Simulation summary

Crystal; Symmetry; Theory; ΔH_f [eV per atom]
Hg₃BrF₅; Cm; r²SCAN+D4; -1.41
Sn₂SiF₈; C2; r²SCAN+rVV10; -2.93